SevenNet-0 (machine-learned potential) gives Ba₂TaSnO₆ in Fm-3m (remark: doubtful: the cell and its end members may not have kept one structure) an enthalpy of mixing ΔH_mix from the Pm-3m end members BaSnO₃ and BaTaO₃ of -27.48 meV/atom.

DFT-PBE predicts that Al_Si (site 1 of 8) in ordered Ge₀.₂Si₀.₈ in Cm (on 1 of 24 sublattice sites) has a lattice parameter a of 6.803 Å, a unit-cell edge length b of 3.930 Å, a lattice constant c of 16.09 Å, a mean distance between the dopant and its 4 nearest neighbours of 2.449 Å and a volumetric strain based on volume per atom of 0.866 %.

PET-MAD-S 1.6+D3(BJ) (machine-learned potential) gives BiSb₃Se₄Te₂ in Pm a lowest q = 0 optical phonon frequency ν_opt (minus sign if imaginary) of 37.98 1/cm.

DFT-PBEsol predicts that the Heusler Co₂MnGa(110) surface in Fm-3m (6.0 Å thick) has a net magnetic moment μ of 1.2 μB/atom.

DFT-PBEsol predicts that ordered In₀.₂Ga₀.₂Al₀.₆Sb in Cm has a formation enthalpy of -0.1 eV/atom.

DFT-r2SCAN gives the chalcopyrite magnesium silicon arsenide(110) surface in I-42d (6.3 Å thick) (remark: doubtful: it includes the strain energy of another functional's geometry) an E_surf of 0.8 J/m2.

DFT-PBE predicts that Sc_Zr in ZrSiC₂ in P6₃mc (doped with 12.5% scandium, biaxially strained by +1% in the ordered crystal's own (0001) plane) (remark: doubtful) has a total spin moment ms of the cell of 0.010 Bohr magnetons and a maximum local spin moment of 0.001 Bohr magnetons.

DFT-PBE gives BaS2 in C2/c a static dielectric constant ε0 of 10.

DFT-PBE predicts that a neutral Zn vacancy in spinel ZnGa2O4 in Fd-3m (28-atom cell) has a mean outward displacement of first-shell atoms from the defect site of 0.121 Å and a displacement d_max of the most displaced host atom of 0.126 Å.

PBEsol+D3(BJ) gives a two-dimensional structure of 4H-cadmium iodide (N = 2 layers) a reciprocal of the direction-averaged inverse hole effective mass of 0.631 mₑ.

DFT (LDA) gives the lithium thiogallate(11-20) surface in P3m1 (11.4 Å thick) an electron affinity of 4.4 eV.

r2SCAN+rVV10 predicts that V_Pb⁰ (site 3 of 4) in ordered PbS₀.₂₅Se₀.₂₅Te₀.₅ in Pmm2 (32 atoms per supercell, pure elements as reference) (remark: doubtful: it includes the strain energy of another functional's geometry) has a ΔEf of 2.6 eV.